{"compound": "ordered Hg₀.₂₅Zn₀.₇₅Se", "space_group": "Pmn2₁, #31", "system": "Sb_Se", "method": "r2SCAN+rVV10, against HSE06's band edges", "acceptor transition level relative to the valence band maximum [eV]": 0.71, "trap depth of the deepest defect level, relative to the nearest band edge [eV]": 0.71}
{"compound": "HgCd3S4", "space_group": "P-43m", "system": "As on S's site", "method": "r2SCAN+rVV10, against HSE06's band edges", "acceptor transition level relative to the valence band maximum [eV]": 0.83, "trap depth of the deepest defect level, relative to the nearest band edge [eV]": 0.83, "photon energy ħω_max at the maximum of the defect emission band [eV]": 0.49, "classical barrier for nonradiative carrier capture [eV]": 0.17}